TiNb3O6(10-11)/SrTiO3(110) by r2SCAN+rVV10 → work of separation W_sep 1.83 J/m^2, shortest film–substrate distance 1.81 angstrom, dipole-induced potential shift at the interface 0.380 eV
Pnma ZrGe(001) on Fm-3m Cu(110) by r2SCAN+rVV10 → work of separation W_sep 2.63 J/m^2, shortest film–substrate distance 2.27 angstrom, contact potential difference -0.665 eV
ZrW2(111)/CuAl2(110) by r2SCAN+rVV10 → work of separation W_sep 4.58 J/m^2, shortest film–substrate distance 2.58 angstrom, contact potential difference 0.379 eV
BaMg2Bi2(0001)/SnO2(101), lattice match 3 by r2SCAN+rVV10 → work of separation W_sep 1.73 J/m^2, shortest film–substrate distance 1.93 angstrom, dipole-induced potential shift at the interface -1.99 eV
Au(110)/SrF2(110) by r2SCAN+rVV10 (remark: this method failed a lab check: work of separation) → work of separation W_sep 0.630 J/m^2
Ca2GeO4(100)/Ca2SiO4(100) by r2SCAN+rVV10 → work of separation W_sep 2.38 J/m^2, shortest film–substrate distance 2.39 angstrom, dipole-induced potential shift at the interface -0.130 eV
R-3c Cr2O3(0001) on Fm-3m MgS(100), fit 2 by r2SCAN+rVV10 → work of separation W_sep 0.719 J/m^2, shortest film–substrate distance 2.14 angstrom, dipole-induced potential shift at the interface -1.32 eV
Fm-3m Al(100) on I4/mmm Ba2SnO4(001) by r2SCAN+rVV10 (remark: this method failed a lab check: work of separation) → work of separation W_sep 0.937 J/m^2
CaMg2As2(0001)/Cs2PbCl6(111) by r2SCAN+rVV10 → work of separation W_sep 1.11 J/m^2, shortest film–substrate distance 2.31 angstrom, dipole-induced potential shift at the interface -2.65 eV
Im-3m Nb(110) on P42/nmc Zn3P2(100) by r2SCAN+rVV10 (remark: this method failed a lab check: work of separation) → work of separation W_sep 3.11 J/m^2
C2/m NbAs2(001) on I4/m Nb21S8(110), fit 2 by r2SCAN+rVV10 → work of separation W_sep 3.90 J/m^2, shortest film–substrate distance 2.38 angstrom, contact potential difference 1.45 eV
Tl(0001) coating on AlF3(11−20) by r2SCAN+rVV10 (remark: this method failed a lab check: a work of adhesion's change between two substrates) → work of separation W_sep 0.210 J/m^2, adhesion work (no more than twice the surface energy of the metal) 0.212 J/m^2, equilibrium wetting angle θ_eq 123 degrees
Cu2CdGeTe4(001)/Ba3In2O6(001) by r2SCAN+rVV10 → work of separation W_sep 0.735 J/m^2, shortest film–substrate distance 1.93 angstrom, dipole-induced potential shift at the interface 1.52 eV
InP(110)/LaCuOSe(102) by r2SCAN+rVV10 → work of separation W_sep 0.824 J/m^2, shortest film–substrate distance 2.23 angstrom, dipole-induced potential shift at the interface 1.06 eV
R-3m RbNdS2(10-11) on Fd-3m Si(100), fit 2 by r2SCAN+rVV10 → work of separation W_sep 1.09 J/m^2, shortest film–substrate distance 2.15 angstrom, dipole-induced potential shift at the interface -1.96 eV
NbTe2(20-1)/In(101) by r2SCAN+rVV10 → work of separation W_sep 0.688 J/m^2, shortest film–substrate distance 3.12 angstrom, contact potential difference 1.03 eV